one Na atom on free-standing pristine monolayer 1T-PtSe2, where it lands; r2SCAN+rVV10 (remark: the spin state depends on the k-mesh); site-projected moment of Na (Hirshfeld scheme) 0.05 μ_B; total magnetization 1 μ_B
splitting of surface-bound NH into adsorbed hydrogen and nitrogen atoms on Ru(10-15); harmonic transition-state theory on RPBE//rev-vdW-DF2; 200 °C forward rate constant, log10(k/s⁻¹) 2.9; 300 °C forward rate constant, log10(k/s⁻¹) 4.7; 400 °C forward rate constant, log10(k/s⁻¹) 5.9; log10 of the site-normalized backward rate constant in s⁻¹ at unit coverages, 300 °C 1.5
gas-phase ion-pair formation e⁻ + allyl → C2H3⁺ + CH2⁻ + e⁻, parent molecule: allyl radical; ωB97M-V//ωB97X-D3(BJ) (remark: not checked against measurements); thermodynamic threshold energy at 0 K 13.14 eV
reaction Ir(CH3C(O)CC(CH3)O)(acac)2* → Ir(acac)2* + CH3C(O)CC(CH3)O* on Ir(111), acac: acetylacetonate; rev-vdW-DF2; Ir-O bond length in the transition state (breaking bond) 3.27 Å; transition-state imaginary-mode wavenumber with immobile slab atoms, sign dropped 91 cm-1; q_ads(TS), net Bader charge -1.03 e; zero-point energy contribution to the forward activation barrier -0.04 eV
clean amorphous InGaZnO4 surface, surface In atom (bonded to 3 O, and to C of the adsorbate; 0.5 Å below the adsorbate-free surface's top heavy atom) beside reacted MgCp2 (split into C5H5Mg (on O and Zn) and C5H5 (on In)), coverage 0.86 per nm²; HSE06 ΔSCF on r2SCAN+rVV10 geometries (remark: its lab check passed, but had no case like this; one small patch, and a learned potential made the glass; its calibration, in a metal, may not carry over; other products may be lower); In 3d5/2 XPS binding energy referred to the vacuum level of the surface before adsorption and calibrated to a single measured peak 450.28 eV
quartz (silicon dioxide) (space group P3221, No. 154), C_O defect, net spin 2 μB at charge 0 and 1 μB at charge -1; DFT (r2SCAN) (remark: from an extrapolated curve; such barriers missed their lab check, and real ones can be far lower); classical electron capture barrier at charge 0 from the configuration coordinate diagram 0.27 eV
the gas-phase dissociative ionization e⁻ + IrOI → IrI⁺ + O + 2 e⁻; ωB97M-V//ωB97X-D3(BJ) (remark: not checked against measurements; a ground state's spin is unsure; spin-contaminated); thermodynamic threshold energy at 0 K 13.25 eV
elementary step CH2CCHCCH2* + * → CH2CCHCCH* + H* on Mo(111); RPBE//rev-vdW-DF2 (remark: not checked against measurements); ΔE of reaction with adsorbates at infinite separation -0.12 eV
RhNiP (space group P4/nmm, No. 129), r2SCAN structure; hybrid DFT (HSE06); areal ballistic conductance for transport normal to the (001) plane 0.210 ×10¹⁵ S/m²; areal ballistic conductance for transport normal to the (100) plane 0.219 ×10¹⁵ S/m²; areal ballistic conductance for transport normal to the (110) plane 0.218 ×10¹⁵ S/m²; areal ballistic conductance for transport normal to the (101) plane 0.214 ×10¹⁵ S/m²; areal ballistic conductance for transport normal to the (111) plane 0.214 ×10¹⁵ S/m²
interstitial H near the interface of HfO2/SiO2 on Si0.75Ge0.25(001) strained to Si, 6.6 Å into the Si0.75Ge0.25 from interface 4, the lower (001) face of Si0.75Ge0.25 against SiO2, bonded to 2 Si at charge +1, bonded to 1 Si at charge -1, Fermi level at the VBM of Si0.75Ge0.25, against H2 molecules; HISS (remark: one site in one model; not checked against measurements); formation energy of the +1 charge state 0.92 eV; formation energy of the 0 charge state 1.79 eV; formation energy of the -1 charge state 2.43 eV
GeSi3 (space group P-4m2, No. 115), S_Ge defect, an ordered alloy; hybrid DFT (HSE06) (remark: a less sure level; a charge may not be stable; this method missed its lab check on levels); zero-phonon line for electron capture in charge state +2 0.51 eV; Franck–Condon relaxation energy on electron trapping by the +2 charge state 0.05 eV; PL band maximum ħω_max for radiative capture of a CBM electron in charge state +2 0.46 eV; 300 K emission peak width (FWHM) for capture of a CBM electron by the +2 charge state 0.12 eV
otherwise H-covered Si(110), band of the Ge-H stretch of GeH3 bonded to Si (one mode per cell) at the reacting site after the step GeH4(g) → GeH3* + H* (at two bonded surface atoms (bare Si and bare Si)), 1.3 nm² cell; r2SCAN+rVV10 (remark: not checked against measurements; this method's intensities are noisy on Si and Ge, and weak ones by twofold or more; the product may have lower forms); IR intensity per cell with the field normal to the surface 0.0 km/mol
Al–As pair (neutral atoms, isolated), lowest electronic state found, spin-unrestricted; scalar-relativistic r2SCAN; expectation value of the total spin-squared operator S² at r = 1.1 Å 0.00; expectation value of the total spin-squared operator S² at r = 1.2 Å 0.00; expectation value of the total spin-squared operator S² at r = 1.3 Å 0.00; expectation value of the total spin-squared operator S² at r = 1.4 Å 0.00; expectation value of the total spin-squared operator S² at r = 1.5 Å 0.00; expectation value of the total spin-squared operator S² at r = 1.6 Å 0.00
the gas-phase dissociative ionization e⁻ + SiHF2Br → SiHFBr + F⁺ + 2 e⁻; r2SCAN-D4//ωB97X-D3(BJ) (remark: not checked against measurements); thermodynamic threshold energy at 0 K 24.11 eV
Cl-terminated Si(001)-(2×1) under +3.0% in-plane strain, reaction Ge (second layer) + Si (top layer) → Ge (top layer) + Si (second layer) (direct exchange between the top two layers; the two bonded atoms swap places directly, with no adatom or vacancy to help), 2.51 nm² cell; r2SCAN+rVV10 (remark: not checked against measurements); reaction energy (negative = exothermic) 0.35 eV
Sb–Te pair (neutral atoms, isolated), lowest electronic state found, classical scattering by the repulsive part of the potential, Te striking Sb at rest, by laboratory energy; scalar-relativistic r2SCAN (remark: not checked against measurements); nuclear stopping power per unit atomic number density at 205 eV 595 eV Å²; nuclear stopping power per unit atomic number density at 614 eV 1150 eV Å²; nuclear stopping power per unit atomic number density at 2048 eV 2170 eV Å²; nuclear stopping power per unit atomic number density at 6144 eV 3480 eV Å²